First-principles data

Task: estimate the r2SCAN+rVV10 result for the reaction N-GaMe2* + H → N-GaMe* + CH4 (ligand's removal by a hydrogen atom; following N-H* + GaMe3 → N-GaMe2* + CH4; the grafted Ga is bonded to one N and one NH2 of the surface) on GaN(10-10), with one NH2 on each top Ga and one H on each top N (0.99 nm² cell) (remark: not checked against measurements).
Answer: overall reaction energy, from separated reactants to separated products -1.32 eV, E_rxn at the most stable site found (separated products vs. separated reactants) -1.37 eV, reaction energy from separated reactants to adsorbed products, before desorption -1.49 eV and product desorption energy 0.16 eV

Q: What does rev-vdW-DF2 give for the surface reaction CH3O_ads → HCHO_ads + H_ads on CoAl(110), Al/Co termination (remark: not checked against measurements)?
A: The ΔE_r (each adsorbed species calculated separately) is -0.16 eV.

Task: estimate the r2SCAN+rVV10 result for the reaction [C4H9S]* + HfI4 → I* + [C4H9S]HfI3 at a full inhibitor layer of butanethiol (bound by BuSH + OH* → C4H9S* + H2O; 3.3 per nm²) on amorphous HfO2 surface bearing 6.7 OH groups per nm² (1.19 nm² cell) (remark: not checked against measurements; in the adsorbed product the ligand only bridges to the surface; one patch of a glass that a learned potential made).
Answer: E(adsorbed products) − E(separated reactants) -0.96 eV

Q: What does rev-vdW-DF2 give for the dissociation of adsorbed Al(C2H5)3I into adsorbed Al(C2H5)2I and C2H5 on the Al-terminated Al3Ta(110) surface (remark: this method puts whole depositions too far uphill)?
A: The ΔE_r (each adsorbed species calculated separately) is -0.63 eV.

Task: estimate the optB88-vdW//rev-vdW-DF2 result for the reaction dmbd* + O* → CH3C(CH)C(CH2)CH3* + OH* on Ru(10-15) (dmbd: 2,3-dimethylbutadiene) (remark: not checked against measurements).
Answer: ΔE_r (each adsorbed species calculated separately) 0.73 eV

Task: estimate the rev-vdW-DF2//r2SCAN+rVV10 result for the reaction MoCl5 → MoCl4* + Cl* at a full inhibitor layer of acetic acid (bound by AcOH → C2H3O* + O* + ½ H2; 3.9 per nm²) on bare Mo(110) (1.54 nm² cell) (remark: not checked against measurements).
Answer: E(adsorbed products) − E(separated reactants) -2.65 eV

Q: What does rev-vdW-DF2 give for SiIN(CH3)2(ads) → N(CH3)2(ads) + SiI(ads) on TiSi(210) (Si termination, cell axes b < c < a) (remark: not checked against measurements)?
A: The ΔE_r (each adsorbed species calculated separately) is 0.57 eV.

Task: estimate the RPBE//rev-vdW-DF2 result for the reaction CoCp(CO)2* + O* → CoCp(CO)* + CO2* on Co(0001) (remark: this method puts whole depositions too far uphill).
Answer: ΔE_r (each adsorbed species calculated separately) -0.07 eV

Task: estimate the optB88-vdW//r2SCAN+rVV10 result for the reaction C5H13O2Si* + H2 → C5H14O2Si + H* at a full inhibitor layer of trimethoxy(propyl)silane (bound by Si(nPr)(OMe)3 → SiC5H13O2* + CH2O* + ½ H2; 2.0 per nm²) on bare W(110) slab (1.48 nm² cell) (remark: r2SCAN+rVV10 missed its lab check on layers' densities and losses; the reference surface relaxed to a lower form).
Answer: E(adsorbed products) − E(separated reactants) -0.02 eV, energy of the separated products relative to the separated reactants 1.37 eV and by-product desorption energy 1.39 eV

Task: estimate the RPBE//rev-vdW-DF2 result for the reaction SiH2OC(CH3)(CHC(CH3)(O))* → acac* + SiH2* on Si-terminated MnP-type RhSi(011) (axes b < a < c) (acac: acetylacetonate) (remark: not checked against measurements).
Answer: ΔE_r (each adsorbed species calculated separately) 0.91 eV

Q: What does rev-vdW-DF2 give for the reaction Ta(N(CH3)2)(NH3)* → Ta(N(CH3)2)(NH2)* + H* on N-terminated ε-TaN(10-11) (remark: this method puts whole depositions too far uphill)?
A: The ΔE_r (each adsorbed species calculated separately) is -1.51 eV.

Q: What does optB88-vdW//r2SCAN+rVV10 give for the reaction O-H* + RuCpEt(CO)2 → O-Ru(C5H5)(CO)2* + C2H6 (RuCpEt(CO)2 = dicarbonyl(cyclopentadienyl)(ethyl)ruthenium) at a full inhibitor layer of bis(dimethylamino)dimethylsilane (bound by SiMe2(NMe2)2 + H* → SiC4H12N* + C2H7N; 0.7 per nm²) on methylated a-SiO2 (SiOCH model) with 2.8 Si-CH3 and 1.4 OH per nm² (1.45 nm² cell) (remark: not checked against measurements; one patch of a glass that a learned potential made; the separated products may be too high; the slab may have a lower form)?
A: The energy of the separated products relative to the separated reactants is -0.13 eV.